formula  symmetry  case  functional  remark  ¹⁷O A-tensor eigenvalue of smallest magnitude [MHz]  ¹⁷O A-tensor eigenvalue of intermediate magnitude [MHz]  ¹⁷O A-tensor eigenvalue of largest magnitude [MHz]  core contribution to the ¹⁷O Fermi contact term [MHz]
monoclinic hafnium(IV) oxide  P2$_{1}$/c  scandium–yttrium defect pair (Sc$_{Hf}$–Y$_{Hf}$), charge -1, spin 1/2, about C1 symmetry, nucleus: O with 1 Sc at 2.15 Å and 2 Hf at 2.17 to 2.22 Å, with the most spin  HSE06  this charge is never the stable one  75.7  76.3  -285  102